Calculated properties

- Ti2CdPb (Pmmm), +0.75% biaxial strain in the (001) plane: r2SCAN+rVV10 calculated band-gap energy 0.00 eV
- zincblende boron monophosphide (F-43m), -4.5% isotropic strain within the (111) plane: GFN1-xTB (tight binding) total energy per atom referenced to zero strain 69.46 meV per atom, average in-plane normal stress (+ tensile, − compressive) -22.39 GPa
- La2ScAlO6 (P4/mmm), at 8 gigapascals: WC (remark: doubtful) hole eff. mass (directional harmonic avg.) 1.128 mₑ
- CuAl2B6 (C2/m): PBEsol average distance from the Cu site to its 12 nearest neighbors 2.382 Å
- Mg4Hg2SeSTe4 (C2): revTPSS (remark: doubtful: it includes the strain energy of another functional's geometry) formation energy from the elements -0.70 eV per atom
- VSnS4 (C2/m), [001] axis strained uniaxially by +2.4%: PBE+D3(BJ) net spin moment 0.11 μ_B/atom
- cubic trilithium bismuthide (Fm-3m): PET-OMat-S (machine-learned potential) incompressibility 27 GPa
- platinum diantimonide (P-3m1): PBE mean density of states in a window of roughly ±0.2 eV centred on E_F 0.508 states/eV per atom, Fermi velocity averaged over the Fermi surface 9.998 10⁵ m/s
- VTaCSi (R3m): MACE-MPA-0 (machine-learned potential) (remark: without LO-TO splitting) highest-frequency Γ mode without LO–TO splitting 528 1/cm
- GaAlNP (Pmc2_1), -1.5% isotropic strain within the (001) plane: RPBE+D3 total energy per atom referenced to zero strain 5.816 meV per atom, average in-plane normal stress (+ tensile, − compressive) -4.058 GPa
- SnPb2S3 (Immm), +1.5% isotropic strain within the (001) plane: PBE total energy per atom referenced to zero strain 3.725 meV per atom, average in-plane normal stress (+ tensile, − compressive) 1.464 GPa
- ordered GaTe0.5Se0.5 (P-6m2): PBEsol+D3 elastic constant C44 13.16 GPa